1. Al₃Au₄GeSr₂ [P4̄m2, no. 115], neutral aluminum vacancy (V_Al) (4-fold site), 40-atom simulation cell, with respect to the elemental phases: r2SCAN+SOC (remark: doubtful: it includes the strain energy of another functional's geometry) ΔE_f 0.57 eV
2. Bi₄CdGa₄S [Cm, no. 8], mercury-on-gallium substitution (Hg_Ga) (site 4 of 4), site fraction 1/12: HSE06 calculated energy of the lowest unoccupied state relative to the highest occupied state 0.000 eV
3. zinc-blende TeZn, tantalum-on-zinc substitution (Ta_Zn), site fraction 1/16: PBEsol (remark: doubtful: the cell isn't fully relaxed) energy of substitution 3.71 eV
4. BaSn₃, thin film exposing the (0001) face, roughly 8 Å in thickness, outermost Sn sites occupied by Ga: LDA (remark: doubtful) density of states within about 0.2 eV of the Fermi energy 0.382 states/eV per atom
5. N₃Nb₄Ti₂ [Cm, no. 8], hafnium-on-niobium substitution (Hf_Nb) (site 3 of 3), site fraction 1/12: r2SCAN+SOC (remark: doubtful: it includes the strain energy of another functional's geometry) energy of substitution -0.24 eV
6. Ga₈Pd₄Y [I4/mmm, no. 139], tin-on-gallium substitution (Sn_Ga) (14-fold site), doped with 3.12% tin: r2SCAN lattice constant a 8.758 angstrom, c-axis lattice parameter 5.551 angstrom, mean distance between the dopant and its 14 nearest neighbours 3.034 angstrom, relative change in mean atomic volume 0.863 %
7. AlAu₄Y₅(110) surface [P4/mmm, no. 123], 5.0 Å thin film: r2SCAN E_surf 1.11 J m⁻²
8. AuBa₂Pd₄Sn₃ [P4̄m2, no. 115]: OFR2 density of states within about 0.4 eV of the Fermi energy 0.534 states/eV per atom